Calculated properties

Formula & Space group & Functional & Theoretical bandgap energy [eV] \\
\hline
Bi2PtO4 & C2/c, monoclinic & r2SCAN+rVV10 & 0.00 \\
Cs2BaHgCl6 & Fm-3m & r2SCAN+rVV10 & 3.46 \\